Calculated properties

adsorbed F adatom on a free-standing single puckered layer of SnS by DFT-HSE06 (remark: such sites, shapes and spins missed their lab check) => net spin magnetic moment (q = +1) 0.0 Bohr magnetons, shortest F–Sn bond length, charge state +1 1.91 Å, elevation of the fluorine atom above the sheet's outer plane of atoms with charge +1 1.26 Å, Bader net charge on fluorine in charge state +1 -0.72 e, net spin magnetic moment (q = 0) 1 Bohr magnetons, shortest F–Sn bond length, charge state 0 1.97 Å
an O vacancy near the interface of Al2O3 on 4H-SiC(0001), 5.9 Å into the amorphous Al2O3 from interface 1, the Si face, (0001), of 4H-SiC against Al2O3, at a site bonded to 3 Al by DFT-HSE06 (remark: one site in one model) => total spin moment in charge state 0 0.00 Bohr magnetons, shortest Al···Al separation across the vacancy, charge state 0 2.65 Å
N-vacancy defect near the interface between Si$_4$O$_5$N$_2$ and Si(001), interface 1, depth 1.7 Å into a-Si$_4$O$_5$N$_2$, 3 silicon neighbors by DFT-HSE06 (remark: one site in one model) => total spin moment in charge state -1 0.00 Bohr magnetons, shortest Si···Si separation across the vacancy, charge state -1 2.30 Å
substitutional Mn–Se vacancy complex, with Mn at the W site, in freestanding monolayer 2H-WSe$_2$ by DFT-HSE06 (remark: may be a broken-symmetry spin state; such sites, shapes and spins missed their lab check) => net spin magnetic moment (q = +1) 2 Bohr magnetons, net spin magnetic moment (q = 0) 1 Bohr magnetons, net spin magnetic moment (q = -1) 2 Bohr magnetons
P substituting for S in free-standing monolayer 1T-HfS$_2$ by DFT-HSE06 (remark: such sites, shapes and spins missed their lab check) => net spin magnetic moment (q = +2) 1 Bohr magnetons, shortest P–S bond length, charge state +2 2.21 Å, Bader net charge on phosphorus in charge state +2 -0.31 e, net spin magnetic moment (q = +1) 0.0 Bohr magnetons, shortest P–S bond length, charge state +1 2.30 Å, Bader net charge on phosphorus in charge state +1 -0.68 e
a C vacancy near the interface of SiO2 on the polar faces of 4H-SiC, 0.6 Å into the 4H-SiC from interface 2, the C face, (000-1), of 4H-SiC against SiO2, at a site bonded to 4 Si by DFT-HSE06 (remark: one site in one model; the defect moves or rebonds away from this site) => total spin moment in charge state +2 0.00 Bohr magnetons, shortest Si···Si separation across the vacancy, charge state +2 3.10 Å
S-decorated O vacancy near the interface of amorphous SiO$_2$ on amorphous InGaZnO$_4$ (interface model 2), 3.2 Å into the a-InGaZnO$_4$ from interface 1 by DFT-HSE06 (remark: one site in one model) => total spin moment in charge state 0 0.00 Bohr magnetons, nearest-neighbor distance of the S atom, to Ga, charge state 0 2.253 Å, net atomic charge on the S atom from IAO population analysis, charge state 0 -0.56 e
S on N's site in free-standing monolayer h-BN by DFT-HSE06 (remark: such sites, shapes and spins missed their lab check) => net spin magnetic moment (q = +1) 0.0 Bohr magnetons, shortest S–B bond length, charge state +1 1.86 Å, Bader net charge on sulfur in charge state +1 -1.27 e, net spin magnetic moment (q = 0) 1 Bohr magnetons, shortest S–B bond length, charge state 0 1.90 Å, Bader net charge on sulfur in charge state 0 -1.40 e
O vacancy with 2 La in place of 2 Hf beside it near the interface of monoclinic HfO2(001) on amorphous SiO2, 0.7 Å from interface 1 in m-HfO$_2$ by DFT-HSE06 (remark: one site in one model) => total spin moment in charge state 0 0.00 Bohr magnetons
V_N near the SiO$_2$/Si$_3$N$_4$ interface, interface 2, depth 6.2 Å into a-Si$_3$N$_4$, 3 silicon neighbors by DFT-HSE06 (remark: one site in one model) => total spin moment in charge state -1 0.00 Bohr magnetons, shortest Si···Si separation across the vacancy, charge state -1 2.87 Å
V_O + N near the interface of a-Al$_2$O$_3$ on a-InGaZn$_4$O$_7$, 0.2 Å into the a-Al$_2$O$_3$ from interface 1 by DFT-HSE06 (remark: one site in one model) => total spin moment in charge state +1 0.00 Bohr magnetons, nearest-neighbor distance of the N atom, to O, charge state +1 1.528 Å, net atomic charge on the N atom from IAO population analysis, charge state +1 -0.75 e
a Ga dangling bond (backed by two As and one O) near the interface of Al2O3 on cation-terminated In0.5Ga0.5As(001), 0.4 Å into the In0.5Ga0.5As from interface 1, the upper cation-terminated (001) face of In0.5Ga0.5As against Al2O3 by DFT-HSE06 (remark: one site in one model) => total spin moment in charge state +1 0.00 Bohr magnetons, nearest-neighbor distance of the Ga atom, to O, charge state +1 1.83 Å, net atomic charge on the Ga atom from IAO population analysis, charge state +1 0.63 e
SiO$_2$/Si(001) interface (model 2), Si dangling bond (backed by three Si, a centre of the Pb family) near the interface, z = 1.1 Å into Si, with z = 0 at interface 1 by DFT-HSE06 (remark: one site in one model) => total spin moment in charge state -1 0.00 Bohr magnetons, Si–Si bond length, the shortest bond of the Si atom, in charge state -1 2.35 Å, net atomic charge on the Si atom from IAO population analysis, charge state -1 -0.37 e
O vacancy near the interface of SiO$_2$ on polar GaN surfaces, interface 1 between GaN (Ga face, (0001)) and amorphous SiO$_2$, 1.2 Å into the SiO$_2$, mixed site with 1 Ga and 1 Si neighbours by DFT-HSE06 (remark: one site in one model) => total spin moment in charge state +2 0.00 Bohr magnetons, d$_{min}$(Si-Ga) across the vacancy, q = +2 4.61 Å
Se substituting for S in free-standing monolayer 1T-PtS$_2$ by DFT-HSE06 (remark: such sites, shapes and spins missed their lab check) => net spin magnetic moment (q = -1) 1 Bohr magnetons, shortest Se–Pt bond length, charge state -1 2.47 Å, Bader net charge on selenium in charge state -1 -0.11 e
O vacancy with added H near the interface of orthorhombic Hf0.5Zr0.5O2(100) on amorphous SiO2, within orthorhombic-phase Hf$_{0.5}$Zr$_{0.5}$O$_2$ at a distance of 0.3 Å from interface 1 by DFT-HSE06 (remark: one site in one model) => total spin moment in charge state 0 1 Bohr magnetons, nearest-neighbor distance of the H atom, to Hf, charge state 0 1.946 Å, net atomic charge on the H atom from IAO population analysis, charge state 0 -0.31 e, Hirshfeld spin population of the most spin-polarized atom, Zr, charge state 0 0.69 Bohr magnetons
O vacancy near the interface of an amorphous SiO$_2$ layer on a MoS$_2$ monolayer, interface 1, depth 2.7 Å into a-SiO$_2$, 2 silicon neighbors by HSE06+D3(BJ) (remark: one site in one model) => total spin moment in charge state +2 0.00 Bohr magnetons, shortest Si···Si separation across the vacancy, charge state +2 5.41 Å
an adatom of Zr on free-standing monolayer 2H-WS2 by DFT-HSE06 (remark: the same atoms are lower as another defect; such sites, shapes and spins missed their lab check) => net spin magnetic moment (q = +2) 2 Bohr magnetons, shortest Zr–S bond length, charge state +2 2.50 Å, elevation of the zirconium atom above the sheet's outer plane of atoms with charge +2 1.66 Å, Bader net charge on zirconium in charge state +2 1.50 e, net spin magnetic moment (q = +1) 3 Bohr magnetons, shortest Zr–S bond length, charge state +1 2.54 Å
vacant O site near the interface of amorphous Al$_2$O$_3$ on bixbyite-phase In$_2$O$_3$(001), 0.1 Å deep in the a-Al$_2$O$_3$ layer measured from interface 1, bonded to 2 Al and 2 In by DFT-HSE06 (remark: one site in one model) => total spin moment in charge state +2 0.00 Bohr magnetons, d$_{min}$(Al-In) across the vacancy, q = +2 3.32 Å
interstitial W inside the layer in free-standing monolayer WSSe (Janus 2H) by DFT-HSE06 (remark: the same atoms are lower as another defect; such sites, shapes and spins missed their lab check) => net spin magnetic moment (q = +1) 1 Bohr magnetons, net spin magnetic moment (q = 0) 0.0 Bohr magnetons, net spin magnetic moment (q = -2) 0.0 Bohr magnetons
As on In's site near the interface of Al2O3 on In-terminated InAs(001), 6.8 Å into the InAs from interface 1, the upper cation-terminated (001) face of InAs against Al2O3, at a site bonded to 4 As by DFT-HSE06 (remark: one site in one model) => total spin moment in charge state +1 1 Bohr magnetons, As–As bond length, the shortest bond of the As atom, in charge state +1 2.502 Å, net atomic charge on the As atom from IAO population analysis, charge state +1 0.26 e, Hirshfeld spin population of the most spin-polarized atom, As, charge state +1 0.18 Bohr magnetons
SH on Se's site in free-standing monolayer InSe by DFT-HSE06 (remark: such sites, shapes and spins missed their lab check) => net spin magnetic moment (q = +1) 0.0 Bohr magnetons, net spin magnetic moment (q = -1) 0.0 Bohr magnetons
In vacancy decorated with 2 H atoms near the amorphous HfO$_2$/amorphous In$_3$GaZn$_2$O$_8$ interface, 3.2 Å into the a-In$_3$GaZn$_2$O$_8$ from interface 1 by DFT-HSE06 (remark: one site in one model) => total spin moment in charge state 0 1 Bohr magnetons, Hirshfeld spin population of the most spin-polarized atom, O, charge state 0 0.72 Bohr magnetons
near-interfacial H_i defect in an a-Al$_2$O$_3$/a-InGaZnO$_4$ stack, d = 6.5 Å from interface 2 into a-InGaZnO$_4$, bonding: 1 O (q = +1), 2 Zn (q = -1) by DFT-HSE06 (remark: one site in one model) => total spin moment in charge state +1 0.00 Bohr magnetons, nearest-neighbor distance of the H atom, to O, charge state +1 0.984 Å, net atomic charge on the H atom from IAO population analysis, charge state +1 0.38 e